DFT results

SnGaMg₅ [P4/mmm, no. 123], Al atom occupying a Ga lattice site (AlGa), 1 of 8 replaced
functional: LDA
remark: doubtful
near-Fermi-level density of states (DOS, window half-width ≈ 0.4 eV): 0.284 states/eV per atom

TaSeTe [P3m1], sheet, 1 layer
functional: HSE06+D3(BJ)
theoretical E_gap: 0.0 eV